Computed values

PET-OMat-S+D3(BJ) (machine-learned potential) gives substitutional phosphorus on the sulfur site ($\mathrm{P_{S}}$) (site 6 of 8) in HfTi$_2$SnS$_8$ (space group #156) (1/24 substitution) a substitution energy of 2.2 eV.
DFT-HSE06 predicts that substitutional beryllium on the silicon site ($\mathrm{Be_{Si}}$) in C54-TiSi$_2$ (1/24 substitution) has a substitution energy of 1.3 eV.
DFT-r2SCAN gives substitutional bismuth on the tellurium site ($\mathrm{Bi_{Te}}$) (next to 3 Cd and 1 Mg) in ordered Mg$_{0.5}$Cd$_{0.5}$S$_{0.25}$Te$_{0.75}$ (space group #1) (1/12 substitution) a substitution energy of 2.3 eV.
DFT-HSE06 predicts that substitutional iron on the copper site ($\mathrm{Fe_{Cu}}$) in wurtzite-stannite Cu$_2$CdSiS$_4$ (1/8 substitution) (remark: doubtful: it includes the strain energy of another functional's geometry) has a substitution energy of 0.5 eV.
PET-OMAD-S (machine-learned potential) predicts that substitutional lutetium on the scandium site ($\mathrm{Lu_{Sc}}$) in La$_3$Sc$_2$Ge$_3$ (space group #193) (1/8 substitution) has a substitution energy of -0.1 eV.
r2SCAN+SOC predicts that substitutional niobium on the tungsten site ($\mathrm{Nb_{W}}$) in Sc$_2$WRh$_9$ (space group #123) (1/4 substitution) has a substitution energy of -1.1 eV.
DFT-r2SCAN gives Zr substituting for Nb in TiNbCo4Al2 (space group P-4m2) (1 in 4) a substitution energy of -0.3 eV.
SG4 gives Cd substituting for In (12-fold site) in LaAuIn5 (space group P4/mmm) (1 in 20) (remark: doubtful: it includes the strain energy of another functional's geometry) a substitution energy of 0.1 eV.
MACE-MPA-0 (machine-learned potential) gives substitutional zinc on the bismuth site ($\mathrm{Zn_{Bi}}$) in Ba$_2$BiTaO$_6$ (space group #148) (1/4 substitution) a substitution energy of -0.1 eV.
DFT-r2SCAN gives substitutional sulfur on the oxygen site ($\mathrm{S_{O}}$) in zircon-type ZrSiO$_4$ (1/32 substitution) (remark: doubtful: the cell isn't fully relaxed) a substitution energy of 5.4 eV.
PET-OMat-S (machine-learned potential) predicts that Re substituting for Ag in chalcopyrite AgInSe2 (space group I-42d) (1 in 10) has a substitution energy of 3.6 eV.
DFT-PBEsol gives substitutional germanium on the gallium site ($\mathrm{Ge_{Ga}}$) in Pt$_2$AgGa (space group #123) (1/8 substitution) a substitution energy of 0.8 eV.
DFT-r2SCAN gives substitutional bromine on the boron site ($\mathrm{Br_{B}}$) (next to 2 C) in boron carbide (B$_{13}$C$_2$) (1/26 substitution) a substitution energy of 5.8 eV.
SOGGA predicts that substitutional sulfur on the iodine site ($\mathrm{S_{I}}$) (1-fold site) in TeI$_4$ (space group #2) (1/24 substitution) (remark: doubtful: it includes the strain energy of another functional's geometry) has a substitution energy of 1.7 eV.
PET-MAD-S 1.6 (machine-learned potential) predicts that substitutional aluminum on the platinum site ($\mathrm{Al_{Pt}}$) in LaPt$_2$PdSi$_2$ (space group #12) (1/8 substitution) has a substitution energy of 1.2 eV.
PET-OMat-S (machine-learned potential) predicts that substitutional nickel on the platinum site ($\mathrm{Ni_{Pt}}$) (next to 8 Pt and 4 V) in V$_2$Pt$_3$ (space group #139) (1/15 substitution) has a substitution energy of 0.5 eV.
DFT-r2SCAN gives substitutional antimony on the sulfur site ($\mathrm{Sb_{S}}$) (site 2 of 10) in AgZn$_3$InS$_5$ (space group #1) (1/20 substitution) a substitution energy of 2.8 eV.
rVV10 predicts that substitutional nitrogen on the sulfur site ($\mathrm{N_{S}}$) (site 2 of 2) in ordered Hf$_{0.75}$Ti$_{0.25}$SSe (space group #164) (1/12 substitution) has a substitution energy of 1.4 eV.
DFT-r2SCAN predicts that substitutional zinc on the gallium site ($\mathrm{Zn_{Ga}}$) in V$_6$PtGa (space group #200) (1/4 substitution) has a substitution energy of 0.9 eV.
DFT-HSE06 gives Mn substituting for Fe in FeF3 (space group I41/amd) (1 in 8) a substitution energy of 0.0 eV.
BLYP gives Nb substituting for Ti in Ti2In5 (space group P4/mbm) (1 in 8) (remark: doubtful: it includes the strain energy of another functional's geometry) a substitution energy of 0.4 eV.
PET-OMat-S (machine-learned potential) gives substitutional cobalt on the iridium site ($\mathrm{Co_{Ir}}$) in half-Heusler TaIrGe (1/8 substitution) a substitution energy of 0.6 eV.
BEEF-vdW gives Cu substituting for Ni in Ca4Ni (space group R-3m) (1 in 7) (remark: doubtful: it includes the strain energy of another functional's geometry) a substitution energy of 0.1 eV.
DFT (LDA) predicts that substitutional phosphorus on the nitrogen site ($\mathrm{P_{N}}$) in Mo$_3$N$_2$ (space group #166) (1/14 substitution) (remark: doubtful: it includes the strain energy of another functional's geometry) has a substitution energy of 2.4 eV.
DFT-r2SCAN gives substitutional bismuth on the lead site ($\mathrm{Bi_{Pb}}$) in Ti$_6$Pb$_2$O (space group #164) (1/6 substitution) a substitution energy of 0.0 eV.
AM05 predicts that substitutional palladium on the silver site ($\mathrm{Pd_{Ag}}$) in Au$_2$AgSn (space group #123) (1/8 substitution) (remark: doubtful: it includes the strain energy of another functional's geometry) has a substitution energy of -0.5 eV.
DFT-PBEsol gives substitutional copper on the iridium site ($\mathrm{Cu_{Ir}}$) in D019 WIr$_3$ (space group #194) (1/18 substitution) a substitution energy of 1.1 eV.
DFT-PBEsol predicts that substitutional indium on the palladium site ($\mathrm{In_{Pd}}$) in LaPt$_4$Pd (space group #187) (1/6 substitution) has a substitution energy of 0.0 eV.
WC predicts that substitutional gallium on the aluminum site ($\mathrm{Ga_{Al}}$) (next to 8 Ag and 4 Al) in Ag$_5$Al$_3$ (space group #115) (1/12 substitution) (remark: doubtful: it includes the strain energy of another functional's geometry) has a substitution energy of 0.2 eV.
PET-MAD-S 1.6 (machine-learned potential) predicts that substitutional hafnium on the titanium site ($\mathrm{Hf_{Ti}}$) (13-fold site) in ZrTi$_4$Ir (space group #12) (1/24 substitution) has a substitution energy of 0.3 eV.
DFT-HSE06 gives Cd substituting for Cu in stannite Cu2HgSnSe4 (space group I-42m) (1 in 8) (remark: doubtful: it includes the strain energy of another functional's geometry) a substitution energy of 0.1 eV.
DFT-HSE06 gives Nb substituting for Ti in TiRuPtAl (space group P4mm) (1 in 8) (remark: doubtful: it includes the strain energy of another functional's geometry) a substitution energy of 1.6 eV.